| compound | case | theory | remark | stable defect charge at E_F − E_V = 0, with E_V that of GaN [e] | stable charge state for the Fermi level at the GaN conduction band minimum [e] |
|---|---|---|---|---|---|
| O vacancy near the SiO2/polar-GaN interfaces | interface 2, GaN (000-1) (N face)/amorphous SiO2, d = 4.8 Å into the SiO2, site bonded to 2 Si atoms | HISS | one site in one model; shallow levels aren't counted; a nearby site is lower; a lower state of another sort isn't counted | 2 | 0.00 |
| oxygen vacancy near the interface of (0001)-oriented GaN with Al2O3 | interface 2, GaN (000-1) (N face)/amorphous Al2O3, d = 1.1 Å into the Al2O3, site bonded to 3 Al atoms | DFT-r2SCAN | one site in one model; shallow levels aren't counted; a nearby site is lower; a lower state of another sort isn't counted; the defect moves or rebonds away from this site; a lower structure may be missing | 2 | 0.00 |
| H_i near the interface of Al0.25Ga0.75N grown pseudomorphically on GaN(0001) | within GaN at 2.7 Å from interface 1, formed by its Ga face (0001) and Al0.25Ga0.75N, bonding changes from 1 N at charge +1 to 3 Ga at charge -1 | HISS | one site in one model; shallow levels aren't counted; its depth differs with its charge | 1 | -1 |